monoclinic P21/c ZrO2 with 6.25% cation-site Y doping and 1.56% of O sites vacant for charge compensation, epitaxially strained to the (001) plane of the polar phase at +3% biaxial strain, in its own lowest-energy orientation, single Zr30Y2O63 SQS by r2SCAN+rVV10 -> mean Y charge state from Bader partitioning, positive for electron loss 2.25 e, mean Zr charge state from Bader partitioning, positive for electron loss 2.68 e, mean O charge state from Bader partitioning, positive for electron loss -1.35 e
antipolar o-ZrO2 (Pbca) with 6.25% of cation sites occupied by Y and 6.25% by Ta, epitaxially strained to the (001) plane of the polar phase at +2% biaxial strain, in its own lowest-energy orientation, single Zr28Y2Ta2O64 SQS by r2SCAN+rVV10 -> mean Y charge state from Bader partitioning, positive for electron loss 2.25 e, mean Zr charge state from Bader partitioning, positive for electron loss 2.69 e, mean Ta charge state from Bader partitioning, positive for electron loss 3.04 e, mean O charge state from Bader partitioning, positive for electron loss -1.34 e
t-HfO2:Y (P42/nmc) with 6.25% Y on the cation sublattice and 1.56% charge-compensating V_O on the O sublattice, epitaxially strained to the (001) plane of the polar phase at -1% biaxial strain, in its own lowest-energy orientation, single Hf30Y2O63 SQS by r2SCAN+rVV10 -> mean Y charge state from Bader partitioning, positive for electron loss 2.26 e, mean Hf charge state from Bader partitioning, positive for electron loss 2.73 e, mean O charge state from Bader partitioning, positive for electron loss -1.37 e